Calculated properties

We ran r2SCAN meta-GGA on TiTa2Si (titanium tantalum silicide) in Cmcm and found that its CIELAB lightness is 79, its CIE 1976 a* coordinate is -1, its colour coordinate b* is 3 and its C* is 3. When intermetallic Ca2RhZn3 in R-3m is calculated with r2SCAN meta-GGA, the CIELAB lightness is 82, the CIE 1976 a* coordinate is 0.00, the colour coordinate b* is 4 and the C* is 4. We ran r2SCAN meta-GGA on intermetallic Sr2IrIn8 in P4/mmm and found that its CIELAB lightness is 89, its CIE 1976 a* coordinate is -2, its colour coordinate b* is 4 and its C* is 5. We ran r2SCAN meta-GGA on Ca3Pt7Si2 (calcium platinum silicide) in R-3m and found that its CIELAB lightness is 81, its CIE 1976 a* coordinate is -1, its colour coordinate b* is 6 and its C* is 6. When Ca4ZnAl in P4/mmm is calculated with r2SCAN meta-GGA, the CIELAB lightness is 86, the CIE 1976 a* coordinate is -4, the colour coordinate b* is 20 and the C* is 20. When Ba2AgAu4Ge3 in P-4m2 is calculated with r2SCAN meta-GGA, the CIELAB lightness is 81, the CIE 1976 a* coordinate is -6, the colour coordinate b* is 5 and the C* is 8. When intermetallic SrAu2Sn in Pnma is calculated with r2SCAN meta-GGA, the CIELAB lightness is 81, the CIE 1976 a* coordinate is 0.00, the colour coordinate b* is 3 and the C* is 4. We ran r2SCAN meta-GGA on Sc8P3OS4 in R-3m and found that its CIELAB lightness is 51, its CIE 1976 a* coordinate is 4, its colour coordinate b* is -10 and its C* is 10. When HfIrCu4 in F-43m is calculated with r2SCAN meta-GGA, the CIELAB lightness is 76, the CIE 1976 a* coordinate is -2, the colour coordinate b* is -3 and the C* is 4. We ran r2SCAN meta-GGA on MnFe in P4/mmm and found that its CIELAB lightness is 80, its CIE 1976 a* coordinate is 0.00, its colour coordinate b* is -1 and its C* is 1. When intermetallic Pd9Zn2Bi in P4/mmm is calculated with r2SCAN meta-GGA, the CIELAB lightness is 84, the CIE 1976 a* coordinate is 0.00, the colour coordinate b* is 1 and the C* is 1. When intermetallic La3Cu11 in Immm is calculated with r2SCAN meta-GGA, the CIELAB lightness is 79, the CIE 1976 a* coordinate is 5, the colour coordinate b* is 4 and the C* is 6. We ran r2SCAN meta-GGA on intermetallic YSc3Au4 in R-3m and found that its CIELAB lightness is 67, its CIE 1976 a* coordinate is 16, its colour coordinate b* is 9 and its C* is 18. We ran r2SCAN meta-GGA on Y2ScB6 (yttrium scandium boride) in Pbam and found that its CIELAB lightness is 71, its CIE 1976 a* coordinate is -1, its colour coordinate b* is 0.00 and its C* is 1. We ran r2SCAN meta-GGA on intermetallic La3Au4In2 in C2/m and found that its CIELAB lightness is 78, its CIE 1976 a* coordinate is 0.00, its colour coordinate b* is 8 and its C* is 8. We ran r2SCAN meta-GGA on SrPd2SnSb (strontium palladium tin antimonide) in P4/nmm and found that its CIELAB lightness is 82, its CIE 1976 a* coordinate is -8, its colour coordinate b* is 37 and its C* is 38. We ran r2SCAN meta-GGA on intermetallic MgPt2Ag in P4/mmm and found that its CIELAB lightness is 79, its CIE 1976 a* coordinate is 2, its colour coordinate b* is 2 and its C* is 3. We ran r2SCAN meta-GGA on intermetallic Ca5Bi in Cmmm and found that its CIELAB lightness is 75, its CIE 1976 a* coordinate is 0.00, its colour coordinate b* is 7 and its C* is 7. We ran r2SCAN meta-GGA on intermetallic Mg5Ag2Ga2 in C2/m and found that its CIELAB lightness is 88, its CIE 1976 a* coordinate is -2, its colour coordinate b* is -3 and its C* is 3. We ran r2SCAN meta-GGA on Nd2Mn3Cu9P7 (neodymium manganese copper phosphide) in P-6 and found that its CIELAB lightness is 76, its CIE 1976 a* coordinate is -1, its colour coordinate b* is 3 and its C* is 3. We ran r2SCAN meta-GGA on Ca4ScNb3N8 (calcium scandium niobium nitride) in R-3m and found that its CIELAB lightness is 57, its CIE 1976 a* coordinate is -7, its colour coordinate b* is -12 and its C* is 14. We ran r2SCAN meta-GGA on Sc3MgO in Cmcm and found that its CIELAB lightness is 74, its CIE 1976 a* coordinate is 2, its colour coordinate b* is 2 and its C* is 3. When TiNb2Ge6 (titanium niobium germanide) in C222 is calculated with r2SCAN meta-GGA, the CIELAB lightness is 80, the CIE 1976 a* coordinate is 0.00, the colour coordinate b* is 1 and the C* is 1. When MgSc2NbN4 (magnesium scandium niobium nitride) in P2/m is calculated with r2SCAN meta-GGA, the CIELAB lightness is 52, the CIE 1976 a* coordinate is -3, the colour coordinate b* is -15 and the C* is 15.